Fe₂Mn₂V₂GeSi (space group P4̄m2) was studied in r²SCAN, where its total magnetic moment per atom equals 0.00 μB per atom.